With rev-vdW-DF2, we obtain for the reaction CH2NH* → CH2* + NH* on Cu(111) a C-N bond length in the transition state (breaking bond) of 2.08 Å, a TS imaginary mode frequency with a frozen slab (absolute value) of 393 cm-1, a transition-state net Bader charge of the adsorbate of -0.89 e and a zero-point vibrational energy correction to the forward reaction barrier of -0.13 eV.
Calculations on the reaction Ga(py)2* + 3 F* → Ga vacancy + GaF3(py)2(g) (py = pyridine) at a top Ga atom (originally bonded to 3 F and 2 O) on fluorinated β-Ga2O3(010), with 11.6 F per nm² (1.37 nm² cell) with r2SCAN+rVV10 (remark: not checked against measurements; a state may be metastable; crowded by its periodic images; the surface is metastable, as it has a lower form) yield a desorption energy (E_des) of the etch product of 4.43 eV.
Calculations on CH₂CH_ads → CH₂C_ads + H_ads on silicon-terminated Mo₅Si₃(110) with rev-vdW-DF2 (remark: this method missed its lab check; the barrier may be too low, as DFT didn't follow the whole path) yield a transition-state energy relative to the adsorbed reactant of 0.75 eV.
Calculations on gaseous SiF3Br (name: bromotrifluorosilane) with ωB97X-D3(BJ) yield a central atom–ligand distance d(Si–F) of 1.573 Å, a Si–Br distance of 2.159 Å, an angle Br-Si-F of 110 ° and an angle F-Si-F of 108 °.
With r2SCAN+rVV10//rev-vdW-DF2, we obtain for Al(CH₃)₃(ads) → Al(CH₃)₂(ads) + CH₃(ads) on θ-CuAl₂(001) (Al-terminated, Cu precoverage 21.9 nm⁻²) (surface cell area 1.46 nm²) (remark: the same calculation in rev-vdW-DF2 missed its lab check on clean surfaces' barriers; the layer has a lower arrangement that the search missed; the barrier may be too high, as the path starts above the reactants' lowest state; the surface itself rearranges; counts from the reactant's rearranged layer; the top may be too high, as its layer is in a higher form than the reactant's; the layer is metastable) an ETS relative to the gas-phase reactant of -1.93 eV and a transition-state energy relative to that on the clean surface, both referenced to the gas phase of -0.89 eV.
With PBE0-D3(BJ)//ωB97X-D3(BJ), we obtain for Br-atom loss on electron ionization of gaseous NbBr₄ (products: NbBr₃⁺ + Br + 2 e⁻) (remark: not checked against measurements) a 0 K thermochemical threshold energy of 11.27 eV.
With LAK on r2SCAN geometries, we obtain for a Ga atom (neighbours O at 1.88, 1.92, 1.93, 1.96 and 2.04 Å; nearest metal Ga at 2.87 Å; 5.18 Å from the defect) at interstitial H (charge 0; as a hydroxyl; nearest metals Ga at 2.1 Å, Ga at 2.4 Å, In at 2.7 Å, Ga at 2.7 Å and Ga at 3.3 Å) in non-crystalline In-Ga oxide of metal composition In:Ga = 1:5 (remark: a learned potential made the glass; this form is never the stable one in HSE06) a s-like net spin within the atom's PAW radius of 0.004 electrons, a p component of the local spin magnetization in the PAW sphere of 0.003 electrons and a local d spin magnetization in the PAW sphere of 0.001 electrons.
With HSE06-D3(BJ)//r2SCAN+rVV10, we obtain for the reaction Zr* + F* + SiI4(g) → ZrI* + SiFI3(g) at a top Zr atom (originally bonded to 6 F) on ZrF₄(100) in the β phase (1.54 nm² surface cell) (remark: not checked against measurements) a ligand uptake energy (negative = exothermic) of -0.15 eV.